crystal, case, theory, remark, "dissolution energy (referenced to the free gas, negative if favorable) [eV]"
amorphous phase of GeSe₂, "one CO2 molecule, at the minimum-energy site of one simulation cell, centre 2.96 Å from the closest atom of the guest-free glass, closest contact O···Se = 3.05 Å", r²SCAN on r²SCAN+rVV10 geometries, not checked against measurements; a learned potential made the glass, 0.03